DFT results

| Compound | System | Theory | Remark | Quadrupole coupling C_Q of ⁶⁷Zn [MHz] | Field-gradient asymmetry η |
|---|---|---|---|---|---|
| amorphous InGaZnO4 (cooled at 270 K/ps) | Zn atom (bonded to 3 O; to 4 O without the defect; 3.97 Å from the defect) at interstitial H (charge -1; as a hydroxyl; nearest metals Zn at 2.5 Å, Ga at 2.8 Å, In at 2.9 Å, Zn at 3.0 Å and Ga at 3.1 Å) | r2SCAN meta-GGA | such values missed their lab check; a learned potential made the glass; metals trap two of the electrons, and in HSE06 such forms are almost never as stable as charge +1; includes a lasting rearrangement of the glass | 41.6 | 0.47 |